Calculated properties

[LDA] trigonal MoRhCo₂ (P3m1), (112̄0) face, 8.0 Å thick film: magnetic moment = 0.80 μ_B/atom
[PBEsol+SOC] tetragonal MnPt₂Al (P4/mmm), (1 1 0) face, 8.0 Å thick film (remark: not the ground state): magnetic moment = 1.02 μ_B/atom
[HSE06] tetragonal Ir₄Co (I4/m), (1 1 0) face, 4.2 Å thick film: magnetic moment = 1.31 μ_B/atom
[HSE06] Eu2H3Br (P-3m1): magnetic moment = 2.33 μ_B/atom
[PBEsol] tetragonal Hf₄CoAg (P4/mmm), (1 1 0) face, 6.7 Å thick film: magnetic moment = 0.00 μ_B/atom
[r²SCAN] tetragonal BaMnPF (P4/nmm), (1 0 0) face, 5.9 Å thick film: magnetic moment = 0.78 μ_B/atom
[r2SCAN+rVV10] hexagonal CoIn (P6/mmm), (101̄1) face, 10.4 Å thick film: magnetic moment = 0.79 μ_B/atom
[r2SCAN+rVV10] monoclinic Co₂Ag₂CuRu (C2/m): magnetic moment = 0.92 μ_B/atom
[r2SCAN+rVV10] tetragonal CaMnIrGe₂ (I4̄m2): magnetic moment = 0.57 μ_B/atom
[EV93] KMnCl3 (P21/m) (remark: not the ground state): magnetic moment = 1.00 μ_B/atom
[PBEsol] UCuSb2 (P4/nmm), (100) surface, 4.3 Å film: magnetic moment = 0.47 μ_B/atom
[PBEsol] rhombohedral CoAg₂Cu (R3m), (112̄0) face, 6.8 Å thick film: magnetic moment = 0.43 μ_B/atom
[PBEsol] tetragonal EuRu₂As₂ (I4/mmm), (1 0 1) face, 11.6 Å thick film: magnetic moment = 1.37 μ_B/atom
[TASK] cubic RuCo₂Al (Fm3̄m), (1 1 0) face, 8.2 Å thick film: magnetic moment = 1.18 μ_B/atom
[HSE06] trigonal Mn₆CN₂ (P3̄1m), (112̄0) face, 4.7 Å thick film: magnetic moment = 2.35 μ_B/atom
[PBEsol] tetragonal Fe₄CoPt₂Ni (P4mm), (1 1 0) face, 5.7 Å thick film: magnetic moment = 1.85 μ_B/atom
[HSE06] orthorhombic Ru₂Co₂NiAl₅ (Amm2): magnetic moment = 0.07 μ_B/atom
[PBEsol] orthorhombic CePdIn₄ (Cmcm): magnetic moment = 0.14 μ_B/atom
[PBEsol] hexagonal TbPdIn (P6̄2m): magnetic moment = 1.98 μ_B/atom
[PBEsol] Mn2Ir, (010) film, about 7 Å thick, with Co for the outermost Ir (remark: doubtful: the cells may be in different spin or electronic states, so their differences needn't come from the stated change): magnetic moment = 0.93 μ_B/atom
[HSE06] tetragonal EuHBr (P4/nmm), (1 0 0) face, 6.1 Å thick film: magnetic moment = 2.33 μ_B/atom
[PBEsol] tetragonal Cs₂FeH₄ (I4/mmm): magnetic moment = 0.29 μ_B/atom
[r2SCAN+SOC] HoPO4 (I41/amd): magnetic moment = 0.66 μ_B/atom
[HSEsol] trigonal Co₃PtNi₂ (P3m1), (112̄0) face, 7.7 Å thick film: magnetic moment = 1.34 μ_B/atom
[HSEsol] tetragonal Gd₂CuO₄ (I4/mmm): magnetic moment = 2.14 μ_B/atom
[PBEsol+SOC] HfFe4Ge6 (I-42m), (001) surface, 4.3 Å film: magnetic moment = 0.87 μ_B/atom
[HSE06] orthorhombic Rh₂Ni₃ (Immm): magnetic moment = 1.00 μ_B/atom
[r²SCAN] tetragonal Co₈Al (I4/mmm), (1 0 1) face, 9.4 Å thick film: magnetic moment = 1.59 μ_B/atom
[r²SCAN] FeCo2Pt3 (Cm): magnetic moment = 1.30 μ_B/atom
[MS-PBEl] trigonal Ti₂Co₃Ga (P3̄m1), (101̄0) face, 10.6 Å thick film: magnetic moment = 0.39 μ_B/atom
[PBEsol] cubic Rb₂RuI₆ (Fm3̄m): magnetic moment = 0.22 μ_B/atom
[HSE06] tetragonal MnPd₃Al₄ (P4/mmm): magnetic moment = 0.42 μ_B/atom